CHOH adsorbed on ethylbenzene-precovered Mo(110) (1.7 PhEt/nm²), 1.75 nm² cell, PhEt: ethylbenzene
functional: rev-vdW-DF2
remark: this method missed its lab check on clean surfaces; an adsorbed state may be short-lived; the search may have missed a lower arrangement of the layer; the clean surface's cell may differ in width
change in adsorption energy relative to the clean surface (positive = weaker binding): 0.11 eV

RuO₄ adsorbed on Ru(0001) with a precoverage of 7.9 NH nm⁻², 1.02 nm² cell
functional: optB88-vdW//rev-vdW-DF2
remark: the same calculation in rev-vdW-DF2 missed its lab check on clean surfaces; the layer rearranges into a higher form than its reference, and a lower one may exist; an adsorbed state may be short-lived; it may split as it lands; a ligand has nearly left the adsorbed molecule
change in adsorption energy relative to the clean surface (positive = weaker binding): 1.22 eV